Calculated properties

We ran RPBE on r²SCAN+rVV10 geometries on a shorted capacitor of polar (Pca21) Hf0.5Zr0.5O2 (001) between Ti-ended TiN(111) electrodes (8 cation planes thick, ordered alloy, rock-salt TiN strained to fit the film, abrupt single-domain model, polarization counted from cubic fluorite) (remark: not checked against measurements; the film became distorted at an interface) and found that its out-of-plane electric field in the film (negative if it opposes the polarization) is -2.9 MV/cm.
When a shorted capacitor of polar (Pca21) Hf0.5Zr0.5O2 (001) between Mo(110) electrodes (8 cation planes thick, ordered alloy, bcc Mo strained to fit the film, single domain, polarization counted from cubic fluorite, with Sn in place of all the outermost cations at its top interface, polarized away from the top interface) is calculated with RPBE on r²SCAN+rVV10 geometries (remark: not checked against measurements; an interface reacted), the out-of-plane electric field in the film (negative if it opposes the polarization) is -4.8 MV/cm.
When a ferroelectric o-phase (Pca21) ZrO$_2$ (001) layer between two grounded W (110) contacts (8 cation planes thick, bcc W strained to fit the film, abrupt single-domain model, polarization counted from cubic fluorite, with 1 O added for each outermost cation at its top interface, polarized away from the top interface) is calculated with PBEsol on r²SCAN+rVV10 geometries (remark: not checked against measurements), the out-of-plane electric field in the film (negative if it opposes the polarization) is 0.3 MV/cm.
When a ferroelectric o-phase (Pca21) ZrO$_2$ (111) layer between two grounded Ru (0001) contacts (6 cation planes thick, hcp Ru strained to fit the film, abrupt single-domain model, polarization counted from cubic fluorite, with 1 O removed for each outermost cation at its top interface, polarized toward the top interface) is calculated with LDA on r²SCAN+rVV10 geometries (remark: not checked against measurements), the out-of-plane electric field in the film (negative if it opposes the polarization) is -1.8 MV/cm.
We ran r²SCAN+rVV10 on a ferroelectric o-phase (Pca21) HfO$_2$ (001) layer between two grounded Ru (0001) contacts (hcp ruthenium constrained to the film's in-plane cell, film 8 cationic layers thick, one domain, sharp interfaces, polarization defined against the cubic fluorite parent) (remark: not checked against measurements; the electrode is strained by up to 6.4%) and found that its out-of-plane electric field in the film (negative if it opposes the polarization) is 2.8 MV/cm.
When the W(110)/wz-Al$_{0.67}$Sc$_{0.33}$N(0001)/W(110) heterostructure under short-circuit conditions (8 cation planes thick, ordered alloy with zigzag chains of the rarer cation, bcc W strained to fit the film, abrupt single-domain model, with 1 N added for each outermost cation at its top interface, polarized toward the top interface) is calculated with PBEsol on r²SCAN+rVV10 geometries (remark: not checked against measurements), the out-of-plane electric field in the film (negative if it opposes the polarization) is 4.8 MV/cm.
When a polar Pca2_1 Hf$_{0.5}$Zr$_{0.5}$O$_2$(001) slab between the Ta faces of two TaN(111) electrodes shorted together (abrupt monodomain MFM stack, ordered alloy of 10 cation layers, rs-TaN strained to the ferroelectric's lattice, P with respect to cubic fluorite) is calculated with RPBE on r²SCAN+rVV10 geometries (remark: not checked against measurements; an electrode reconstructed), the out-of-plane electric field in the film (negative if it opposes the polarization) is 3.3 MV/cm.
We ran PBEsol on r²SCAN+rVV10 geometries on the Mo(110)/wz-ZnO(0001)/Mo(110) heterostructure under short-circuit conditions (8 cation monolayers thick, bcc molybdenum strained to fit the film, single domain) (remark: not checked against measurements; an interface reacted; carriers spilled into the film in r2SCAN+rVV10, so barriers and fields reflect a pinned band edge, not the interface) and found that its out-of-plane electric field in the film (negative if it opposes the polarization) is 0.2 MV/cm.
When a (001)-oriented ferroelectric Hf$_{0.5}$Zr$_{0.5}$O$_2$ film (Pca2_1) sandwiched between short-circuited ZrN(001) electrodes (abrupt monodomain MFM stack, ordered alloy of 8 cation layers, rs-ZrN strained to the ferroelectric's lattice, P with respect to cubic fluorite) is calculated with LDA on r²SCAN+rVV10 geometries (remark: not checked against measurements), the out-of-plane electric field in the film (negative if it opposes the polarization) is -0.1 MV/cm.
When a shorted capacitor of wurtzite Al0.67Sc0.33N (0001) between Pt(111) electrodes (8 cation planes thick, ordered alloy with zigzag chains of the rarer cation, fcc Pt strained to fit the film, abrupt single-domain model, with Mo in place of the metal of the electrode's first plane at its top interface, polarized away from the top interface) is calculated with LDA on r²SCAN+rVV10 geometries (remark: not checked against measurements; an electrode reconstructed), the out-of-plane electric field in the film (negative if it opposes the polarization) is 7.7 MV/cm.
We ran LDA on r²SCAN+rVV10 geometries on a shorted capacitor of polar (Pca21) HfO2 (001) between B-ended ZrB2(0001) electrodes (8 cation planes thick, AlB2-type ZrB2 strained to fit the film, abrupt single-domain model, polarization counted from cubic fluorite) (remark: not checked against measurements) and found that its out-of-plane electric field in the film (negative if it opposes the polarization) is 6.1 MV/cm.
We ran TASK on r²SCAN+rVV10 geometries on a shorted capacitor of tetragonal (P4mm) BaTiO$_3$ (001) on SrO-ended SrRuO$_3$(001) and under SrO-ended SrMoO$_3$(001) (17 cation planes thick, ending in TiO2, cubic perovskite SrRuO3 and cubic perovskite SrMoO3 strained to fit the film, abrupt single-domain model, polarized away from the top interface) (remark: not checked against measurements; sensitive to the k-mesh; sensitive to spin; a band edge is near the Fermi level in r2SCAN+rVV10, so carriers may spill into the film) and found that its out-of-plane electric field in the film (negative if it opposes the polarization) is -0.8 MV/cm.